Formula, Case, Method, Remark, Result
pseudomorphic Zn on Rh(110), 3 monolayers, r2SCAN+rVV10, the slab's magnetism may be an artefact, "WF 4.08 eV; closest film–substrate contact to Rh, first film layer 2.57 Å; first-layer Bader charge per atom 0.30 e; layer-resolved Hirshfeld spin moment per atom of the top layer, absolute value 0.00 μ_B"
"bare TaN(100) in the cubic structure following chlorine adsorption, 10.4 × 10¹⁴ cm⁻² Cl added", surface area of 0.77 nm² per cell, rev-vdW-DF2//r2SCAN+rVV10, "a rebuilt layer, which a real surface needn't reach; r2SCAN+rVV10's magnetism here may be an artefact; the slab may be too thin; the starting surface has a lower form", Φ 5.27 eV; work function shift with respect to the unmodified surface 1.75 eV